Simulation summary

Compound; Symmetry; Case; Functional; Result
CrSn4; Im-3m; -; GAM; computed band gap 0.00 eV
Sn2GeSi5; P3m1; (0001) in-plane biaxial strain of -0.8%; GFN1-xTB (tight binding); "E(ε) − E(0) 1.344 meV/atom; average in-plane normal stress (+ tensile, − compressive) -1.010 GPa"